Computed values

With GGA-PBEsol, we obtain for a (001)-oriented surface of MoCrSi<sub>2</sub> (space group P2<sub>1</sub>, #4) (4.7 Å thick film) an E<sub>vac</sub> − E<sub>F</sub> of 4.23 eV.

Calculations on a sheet of ScSbSTe2 with HSE06 hybrid DFT (remark: doubtful) yield a VBM depth below vacuum of 4.25 eV.